* Sn-substituted diamond (Fd-3m, Sn/(Sn+C) = 3.12%, Sn content 5.5×10²¹ cm⁻³), neutral dopants in a periodic supercell, undoped r2SCAN lattice parameters, without SOC: r2SCAN (remark: not checked against measurements) average energy of the Sn p-derived valence-band level, referenced to the valence band maximum -1.42 eV, bottom of the Sn p level in the valence band (above the valence band edge) -1.74 eV, highest energy of the Sn p-derived level in the valence band, above the VBM -0.97 eV, occupation of the Sn p level in the valence band 100 %, share on Sn of the Sn p level in the valence band 29 %